{"compound": "Fe₅Mo", "space_group": "C2/m, No. 12", "system": "using the MoCr₅ cell parameters", "method": "PBEsol", "frequency of the lowest Γ-point optical mode (negative values denote imaginary frequencies) [1/cm]": 156.3}
{"compound": "As₂CsMg₄P", "space_group": "P4/mmm, No. 123", "system": "+2% (100) biaxial strain", "method": "HSE06", "frequency of the lowest Γ-point optical mode (negative values denote imaginary frequencies) [1/cm]": 30.22}
{"compound": "L12 Co₃Ta", "system": "-0.75% (001) biaxial strain", "method": "HSE06", "frequency of the lowest Γ-point optical mode (negative values denote imaginary frequencies) [1/cm]": 178.9}
{"compound": "GeOSc₄Se₂", "space_group": "P2/m, No. 10", "method": "r²SCAN", "frequency of the lowest Γ-point optical mode (negative values denote imaginary frequencies) [1/cm]": 78.85}
{"compound": "AgF₄Rh", "space_group": "Cmmm, No. 65", "method": "optB88-vdW", "frequency of the lowest Γ-point optical mode (negative values denote imaginary frequencies) [1/cm]": -69.75}
{"compound": "AuScY", "space_group": "I4mm, No. 107", "method": "PBEsol", "frequency of the lowest Γ-point optical mode (negative values denote imaginary frequencies) [1/cm]": 88.30}
{"compound": "Cs2AgAuTiS4", "space_group": "C222", "system": "at 1.5 GPa", "method": "PBEsol", "frequency of the lowest Γ-point optical mode (negative values denote imaginary frequencies) [1/cm]": 38.36, "mean clamped-ion dielectric constant": 5.950, "long-wavelength refractive index n∞ averaged over polarisation directions": 2.439}
{"compound": "BaLaN4", "space_group": "C2", "method": "PBEsol", "frequency of the lowest Γ-point optical mode (negative values denote imaginary frequencies) [1/cm]": 99.24, "EPC constant λ": 0.415, "electron mean free path (EMFP) at room temperature [nm]": 5.724}
{"compound": "Ag2ZnPbTe4", "space_group": "I-42m", "system": "at 3 GPa", "method": "PBEsol", "frequency of the lowest Γ-point optical mode (negative values denote imaginary frequencies) [1/cm]": 20.99}
{"compound": "K5H4I", "space_group": "Immm", "method": "r²SCAN", "frequency of the lowest Γ-point optical mode (negative values denote imaginary frequencies) [1/cm]": -48.74, "mean clamped-ion dielectric constant": 2.624, "long-wavelength refractive index n∞ averaged over polarisation directions": 1.620}
{"compound": "Al5P2As3", "space_group": "I-4m2", "method": "PBEsol", "frequency of the lowest Γ-point optical mode (negative values denote imaginary frequencies) [1/cm]": 74.45, "mean clamped-ion dielectric constant": 9.008, "long-wavelength refractive index n∞ averaged over polarisation directions": 3.001}
{"compound": "Ga₄MnRe₃Si₄", "space_group": "I4mm, No. 107", "system": "uniaxially strained by -1.5% along [110]", "method": "PBEsol", "frequency of the lowest Γ-point optical mode (negative values denote imaginary frequencies) [1/cm]": 107.3}
{"compound": "B₂O₃S₃SrZr", "space_group": "P1, No. 1", "method": "MACE-MPA-0 (machine-learned potential)", "frequency of the lowest Γ-point optical mode (negative values denote imaginary frequencies) [1/cm]": 82.40}
{"compound": "SeZr₂", "space_group": "P6₃/mmc, No. 194", "system": "+1.5% (11-20) biaxial strain", "method": "HSE06", "frequency of the lowest Γ-point optical mode (negative values denote imaginary frequencies) [1/cm]": 84.71}
{"compound": "BiCd₂GaO₆", "space_group": "R3, No. 146", "method": "PBEsol", "frequency of the lowest Γ-point optical mode (negative values denote imaginary frequencies) [1/cm]": 92.91}
{"compound": "CoInRh₂", "space_group": "Fm-3m, No. 225", "method": "MACE-MPA-0 (machine-learned potential)", "frequency of the lowest Γ-point optical mode (negative values denote imaginary frequencies) [1/cm]": 99.07}